First-principles data

r2SCAN+U run on perovskite CdVO3 (space group Pnma) finished: volume per atom = 10.7 Å³/atom
r2SCAN+rVV10 run on Cs2Rb3SnP3 (space group P21/c) finished: volume per atom = 34.8 Å³/atom
r2SCAN meta-GGA run on Pd2TeSe (space group P-6m2) finished: volume per atom = 20.1 Å³/atom
r2SCAN+U run on monoclinic CuTiO3 (space group Cm) finished: volume per atom = 10.1 Å³/atom